Crystal, Symmetry, System, Method, Result
AlSe2, Pa-3, -, r2SCAN+rVV10, density of electronic states g(E) within roughly 0.4 eV on either side of the Fermi level 0.591 states/eV per atom
monoclinic MgCu₂SiSSe₃, Cm, cell parameters taken from Cu₂MnSiSSe₃, DFT-r2SCAN, calculated band-gap energy 1.53 eV
Ag2SnCl6, R-3, -3% biaxial strain in the (0001) plane, HSE06+D3(BJ), "calculated direct gap Eg,dir 3.274 eV"
tetragonal In₆PtSr, P4/mmm, -, DFT-PBEsol, density of electronic states g(E) within roughly 0.2 eV on either side of the Fermi level 0.327 states/eV per atom
rhombohedral Al₂Ga₂BAs₅, R3m, -, DFT-PBEsol, atomic volume 21.0 A^3/atom
tetragonal Co₅Rh₄, I4/mmm, -, DFT-PBEsol, density of electronic states g(E) within roughly 0.2 eV on either side of the Fermi level 1.436 states/eV per atom; near-EF spin polarization -14.08 %; maximum local spin moment 1.570 Bohr magnetons
rhombohedral MoNiO₃, R3̄, -, PBEsol+DMFT, long-time d-shell moment in the paramagnet (maximum over sites) 1.727 Bohr magnetons; largest equal-time local magnetic moment of any d shell 1.838 Bohr magnetons
Sc6Sn2N, P-3m1, -, SevenNet-0 (machine-learned potential), bulk modulus K 81 GPa